## In-Zn-O in the amorphous phase (In:Zn at. ratio 1:3), O atom (neighbours Zn at 1.88 Å (which has 3 O), Zn at 1.95 Å (4 O), In at 2.10 Å (5 O)), undefected host, quenched structure no. 6, broadening width 1 eV, energies corrected to reproduce the experimental peak in ZnO
r2SCAN with a full core hole results
remark: not checked against measurements; a learned potential made the glass
O K-edge XAS peak cross-section (1st of 4 peaks): 0.77 Mb
σ$_{abs}$ at O K-edge peak 2 of 4: 0.82 Mb
oxygen K-edge X-ray absorption cross section at peak 3 of 4: 0.88 Mb
oxygen K-edge X-ray absorption cross section at peak 4 of 4: 0.48 Mb

## amorphous InGaZnO$_{4}$ cooled from the melt at 270 K/ps, O atom (of a hydroxyl; neighbours Zn at 2.06 Å (which has 4 O), In at 2.11 Å (5 O), Zn at 2.26 Å (5 O); H at 0.978 Å; 0.98 Å from the defect) at interstitial H (charge +1; as a hydroxyl; nearest metals Zn at 2.2 Å, Ga at 2.4 Å, Zn at 2.6 Å, Zn at 2.7 Å and In at 2.7 Å), 1 eV broadening, energies calibrated against the measured ZnO peak
LAK with a full core hole on r2SCAN geometries results
remark: not checked against measurements; a learned potential made the glass
O K-edge XAS peak cross-section (1st of 2 peaks): 1.14 Mb
σ$_{abs}$ at O K-edge peak 2 of 2: 0.64 Mb

## amorphous phase of In-Ga-Zn-O with 1:1:2 cation stoichiometry, O atom (neighbours Ga at 1.86 Å (which has 4 O), Zn at 1.95 Å (4 O), Zn at 1.97 Å (4 O), Zn at 2.00 Å (4 O)), undefected host, quenched structure no. 7, broadening width 1 eV, energies corrected to reproduce the experimental peak in ZnO
r2SCAN with half a core hole results
remark: not checked against measurements; a learned potential made the glass
O K-edge XAS peak cross-section (1st of 3 peaks): 1.15 Mb
σ$_{abs}$ at O K-edge peak 2 of 3: 1.25 Mb
oxygen K-edge X-ray absorption cross section at peak 3 of 3: 0.60 Mb

## In-Ga-O in the amorphous phase (In:Ga at. ratio 1:2), O atom (neighbours Ga at 1.86 Å (which has 4 O), Ga at 1.87 Å (5 O), Ga at 1.91 Å (4 O); 3.06 Å from the defect) at an O vacancy (charge +2; the missing O was bonded to 2 Ga; nearest metals Ga at 1.9 Å, Ga at 2.7 Å, Ga at 2.8 Å, In at 2.8 Å and Ga at 3.1 Å), 1 eV broadening, energies calibrated against the measured ZnO peak
LAK with a full core hole on r2SCAN geometries results
remark: not checked against measurements; a learned potential made the glass
O K-edge XAS peak cross-section (1st of 2 peaks): 1.24 Mb
σ$_{abs}$ at O K-edge peak 2 of 2: 0.81 Mb